## MgZnGeO<sub>4</sub> (#74)
DFT (LDA) results
remark: doubtful: it includes the strain energy of another functional's geometry
mixing energy relative to Mg<sub>2</sub>GeO<sub>4</sub> and Zn<sub>2</sub>GeO<sub>4</sub> in the Fd-3m structure: -4.785 meV per atom